Calculated properties

Compound	Symmetry	Case	Theory	Work function [eV]
(112̄0)-oriented Cu₃Sn surface	P6₃/mmc	8.2-Å-thick slab	r2SCAN meta-GGA	4.45
(110)-oriented ScZrAl surface	I4mm	11.1-Å-thick slab	r2SCAN+SOC	3.62